At the r2SCAN level, ErGa [#63] shows a volume of 22.9 Å³/atom.